compound & space group & functional & remark & ΔEf [eV atom⁻¹] \\
\hline
Hf5ZrO6 & P-6 & optB86b-vdW & doubtful: it includes the strain energy of another functional's geometry & -2.9 \\
Ta₂RuCo₅ & Cmmm & GGA-PBEsol & - & -0.2 \\
ordered Ta₀.₅Nb₀.₅C & I4₁/amd & r2SCAN+SOC & doubtful: it includes the strain energy of another functional's geometry & -0.7 \\
Ba4Cu3AuAs4 & Imm2 & GGA-PBEsol & - & -0.8 \\
HfSnS₄ & C2/c & DFT-LDA & doubtful: it includes the strain energy of another functional's geometry & -1.0 \\
Hf2Rh2Au & P4/mbm & HSE & doubtful: it includes the strain energy of another functional's geometry & -0.9 \\
Pd3PtSi4 & Pm & MACE-MPA-0 (machine-learned potential) & - & -0.6 \\
MgPt2Zn2Ga2 & R-3m & r²SCAN & - & -0.6 \\
Ti₂VSn₂S₁₀ & C2/m & r2SCAN+D3(BJ) & - & -1.0 \\
Ag₂AlGaTe₄ & I-4 & PET-OMat-S (machine-learned potential) & - & -0.3 \\
NbTi₂Te₆ & C2/m & optB88-vdW & doubtful: it includes the strain energy of another functional's geometry & -0.7 \\
Mg₂Pd₅Au₅ & C2/m & r²SCAN & - & -0.4 \\
Cs4Rb4ZnHgBi4 & C2/m & HSE & - & -0.4 \\
Sn2Ge4Te5S & Pm & vdW-DF-cx & doubtful: it includes the strain energy of another functional's geometry & -0.2 \\
YBiSe & P4/nmm & rev-vdW-DF2 & doubtful: it includes the strain energy of another functional's geometry & -1.2 \\
BaCaSr2Zn2Bi4 & Cm & GGA-PBEsol & - & -0.7 \\
Cs₂RuF₂I₄ & I4/mmm & HSE & - & -1.5 \\
ScGeSbTe4 & Cm & GGA-PBEsol & - & -0.4 \\
Hf₄SeSTe₆ & P3m1 & optPBE-vdW & - & -1.0 \\
PtGe₂ & Pnnm & BEEF-vdW & doubtful: it includes the strain energy of another functional's geometry & -0.3 \\
Ba₃CaSr₂Fe₂O₁₂ & P-4 & vdW-DF & doubtful: it includes the strain energy of another functional's geometry & -2.3 \\
Ti₃VRu₈Ni₄ & I4/mmm & r2SCAN+rVV10 & - & -0.3 \\
TiCu₂Ag₂Al & Amm2 & OFR2 & doubtful: it includes the strain energy of another functional's geometry & -0.1 \\
Zr₈Pt₂InGa₅ & I4/mmm & r²SCAN & - & -0.7 \\
Lu₃NbO₇ & Cmcm & r²SCAN & - & -3.6 \\
Ni3Cu4 & C2/m & GGA-PBEsol & - & 0.1 \\
Zr₂Ti₂SeS₇ & Cm & SOGGA11 & doubtful: it includes the strain energy of another functional's geometry & -1.3 \\
Ba₂SrV₂O₈ & R-3m & HSE & - & -3.0 \\
YPt₂Cu & I4/mmm & MACE-MPA-0 (machine-learned potential) & - & -0.8 \\
CsAgPbF6 & P312 & SevenNet-0 (machine-learned potential) & - & -2.0 \\
LiAuC₂ & P-6m2 & r²SCAN & doubtful: two programs disagree under PBEsol & 0.1 \\
GaAl₄B₃P₈ & Cm & PET-MAD-S 1.6 (machine-learned potential) & - & -0.4 \\